First-principles data

We ran LAK on r2SCAN geometries on an O atom (bonded to 3 In and 1 Zn at 1.90 to 2.24 Å) in a-InGaZnO4 at a low density of 4.75 g/cm³ (defect-free, quenched sample 6) (remark: such values missed their lab check; a learned potential made the glass) and found that its ¹⁷O quadrupole coupling C_Q (eQV_zz/h) is 1.82 MHz.